When V<sub>4</sub>Pt (Fmmm) (under an applied pressure of 12 GPa) is calculated with DFT-PBEsol, the average volume per atom is 12.8 Å3/atom.